r2SCAN gives DyNi₁₂B₆ (space group R3̄m, #166) a mean Bader basin volume V$_{Bader}$ of Dy of 15.7 Å³, a mean Bader basin volume V$_{Bader}$ of Ni of 10.4 Å³ and a mean Bader basin volume V$_{Bader}$ of B of 7.8 Å³.